First-principles data

At the r2SCAN level, the N_O defect in cubic In₂O₃ (charge -1, C1 symmetry) shows an average distance between the defect N atom and 4 neighboring In atoms of 2.133 Å and a total spin magnetic moment of 0 Bohr magnetons.

According to PBEsol at r2SCAN's lattice, the N_P defect in zinc blende InP [F4̄3m] (charge 0, Td symmetry) has a mean N–In distance over 4 neighbors of the defect N atom in a 64-site cell with one k-point of 2.257 Å.